SrCa3Ru4O12 (No. 6) / DFT-r2SCAN / field gradient Vzz (Sr): -3.82 ×10²¹ V/m² / field gradient's asymmetry (Sr): 0.90 / quadrupole coupling size (Sr): 28.1 MHz / highest NQR line (Sr): 4.37 MHz
Pt2CuGe (Fmmm) / DFT-r2SCAN / field gradient Vzz (Cu): -5.07 ×10²¹ V/m² / field gradient's asymmetry (Cu): 0.20 / quadrupole coupling size (Cu): 27.0 MHz / highest NQR line (Cu): 13.6 MHz / field gradient Vzz (Ge): -0.75 ×10²¹ V/m² / field gradient's asymmetry (Ge): 0.83
SrCu3Ga2 (No. 191) / DFT-r2SCAN / field gradient Vzz (Sr): 1.39 ×10²¹ V/m² / field gradient's asymmetry (Sr): 0.00 / quadrupole coupling size (Sr): 10.3 MHz / highest NQR line (Sr): 1.71 MHz / field gradient Vzz (Cu): 0.93 ×10²¹ V/m² / field gradient's asymmetry (Cu): 0.35
La4ZnSe2S (P2/m) / r2SCAN+rVV10 / field gradient Vzz (Zn): 3.59 ×10²¹ V/m² / field gradient's asymmetry (Zn): 0.82 / quadrupole coupling size (Zn): 10.6 MHz / highest NQR line (Zn): 2.89 MHz / field gradient Vzz (S): -0.91 ×10²¹ V/m² / field gradient's asymmetry (S): 0.78